Simulation summary

formula  symmetry  functional  remark  top optical phonon [cm⁻¹]
Na2Sr2(SO4)3  I213  HSE06  without LO-TO splitting  1224
Bi2ZnTiO6 (bismuth zinc titanate)  R3  HSE06  without LO-TO splitting  711